Computed values

1. a-SiO₂ surface at a coverage of 4.1 Si-CH₃ nm⁻², etch step (*O)3Si(CH3) + HF(g) + H2O(g) → (*O)2SiF(CH3) + *OH + H2O(g) (HF breaking the Si-O back bond, with H2O as the proton's relay), Si site with initial Si-O bond lengths of 1.61, 1.64 and 1.66 Å and Si-C of 1.84 Å, cleavage of the 1.66 Å bond, 1.45 nm² surface cell: transition-state theory on r2SCAN+rVV10 (remark: this method missed its lab check on barriers; may include the release of crowding strain; one patch of a glass that a learned potential made; one site of one small amorphous model) common logarithm of the rate coefficient in s⁻¹ for crossing the barrier from the adsorbed state at 25 °C -5.4, common logarithm of the rate coefficient in s⁻¹ for crossing the barrier from the adsorbed state at 250 °C 1.3, common logarithm of the rate coefficient in s⁻¹ for crossing the barrier from the adsorbed state at 600 °C 4.8
2. clean Si(001)-(2×1) with rebonded SB steps, reaction Ge2H6(g) → Ge2H5* + H* (dissociative adsorption) at two neighbouring rebonded atoms at a step's foot (bare Si and bare Si), surface cell area 4.73 nm²: transition-state theory on rev-vdW-DF2//r2SCAN+rVV10 (remark: r2SCAN+rVV10 missed its lab check on barriers; other bonds change too; the steps were kept buckled, though a level form with spins is lower in some methods) log10 of the rate coefficient in s⁻¹ for crossing the barrier out of the adsorbed state at 400 °C 11.5, log10 of the rate coefficient in s⁻¹ for crossing the barrier out of the adsorbed state at 600 °C 11.7, log10 of the rate coefficient in s⁻¹ for crossing the barrier out of the adsorbed state at 800 °C 11.8, log10 of the rate coefficient in s⁻¹ for crossing the barrier out of the adsorbed state at 1000 °C 11.9
3. otherwise H-covered Si(001)-2×1 with rebonded SB steps, reaction SiHCl3(g) → SiHCl2* + Cl* (dissociative adsorption; SiHCl2 goes to the Ge atom and Cl to the Si atom) at two neighbouring rebonded atoms at a step's foot (bare Si and bare Ge), 4.73 nm² cell: transition-state theory on rev-vdW-DF2//r2SCAN+rVV10 (remark: r2SCAN+rVV10 missed its lab check on barriers) log10 of the rate coefficient in s⁻¹ for crossing the barrier out of the adsorbed state at 800 °C 10.9, log10 of the rate coefficient in s⁻¹ for crossing the barrier out of the adsorbed state at 1000 °C 11.1